formula  symmetry  case  theory  lattice parameter a [Å]  lattice constant b [Å]  c lattice constant [Å]  D_calc [g/cm3]  average nearest-neighbor distance [Å]  min. O–1NN distance [Å]
Sr2MnO3  Immm  uniaxial strain ε = -0.5% along [010]  DFT-r2SCAN  3.581  3.874  12.70  5.242  2.138  1.937